With r²SCAN+rVV10, we obtain for CaCr2Se4 [Fd-3m] a B_0 of 66 GPa. Calculations on the Tc2Al (110) surface [I4/mmm, No. 139] with r²SCAN yield an E_surf of 2.59 J/m^2. Calculations on MgWAg2 [P4/nmm, No. 129] with r²SCAN yield a volume of 17.2 Å^3/atom. With HSE06, we obtain for Li6Ni3Fe5CrO15 [P-1, No. 2] a volume of 8.9 Å^3/atom. Calculations on K2LiIrH6 [Fm-3m, No. 225] with HSE06 yield a calculated minimum direct band gap of 3.91 eV and a calculated band gap in the presence of spin-orbit coupling of 3.55 eV. Calculations on Zn4TiO5 [P-6m2, No. 187] with r²SCAN+U yield a ΔE_f of -1.83 eV atom⁻¹. Calculations on Y2TiN2 [P1, No. 1] with r²SCAN yield a calculated density of 5.41 g cm⁻³, a ΔE vs. competing phases of 66 meV atom⁻¹, a cohesion energy of 6.05 eV atom⁻¹ and a total density of states (TDOS) at E_F of 0.30 per eV per atom. With r²SCAN, we obtain for KNaRuO4 [Pna21] a calculated density of 3.79 g cm⁻³, a ΔE vs. competing phases of 18 meV atom⁻¹ and a cohesion energy of 4.26 eV atom⁻¹.